Simulation summary

Q: What does LAK on r2SCAN geometries give for an In atom (neighbours O at 2.03, 2.10, 2.12, 2.15 and 2.21 Å; nearest metal Ga at 2.91 Å; 3.0 Å from the defect) at an O vacancy (charge +1; the missing O was bonded to 3 In and 1 Ga; nearest metals Ga at 2.2 Å, In at 2.3 Å, In at 2.4 Å, In at 2.8 Å and In at 3.0 Å) in amorphous InGaZnO4 of low density (5.53 g/cm³) (remark: a learned potential made the glass; this form is never the stable one in HSE06)?
A: The s-like net spin within the atom's PAW radius is -0.001 electrons, the p-orbital spin population in the atom's PAW sphere is -0.002 electrons and the on-site d spin population (PAW sphere) is 0.000 electrons.

Task: estimate the PBEsol ΔSCF on r2SCAN+rVV10 geometries result for an O atom (in Cl3H2HfO3Si; bonded to H and Hf; accepting an H bond from O; one of 2 alike) of the adsorbed product of the step Hf-O-H* + SiCl4 → Hf-O-SiCl3* + HCl (earlier: HfCl4 binds at O-H and loses Cl as HCl, then H2O replaces the grafted group's Cl with OH, releasing HCl (three times)) on silanol-terminated SiO2 (α-cristobalite, (101) face) with 4.9 single ≡Si–OH sites per nm² (adsorption density 0.61 nm⁻²) (remark: its lab check passed, but had no case like this; the product may have lower forms).
Answer: binding energy Eb of the oxygen 1s level with respect to the vacuum level of the surface without adsorbates (calibrated to one measured line) 537.91 eV and O 1s binding energy shift relative to the substrate peak -0.03 eV